Formula	Case	Functional	Remark	Partial charge of the attacked arsenic from Bader analysis [e]	Leaving Se Bader charge [e]
amorphous As₂Se₃ network	reaction As-Se + H2O → As-OH + H-Se of one molecule with one As-Se bond, at one 2.4 Å bond picked for a low transition state and for a low product, with the attacked As bonded to 3 Se, and the leaving Se to 2 As at an angle of 86° to the bond, before the molecule comes	r2SCAN+rVV10	a learned potential made the glass	0.50	-0.36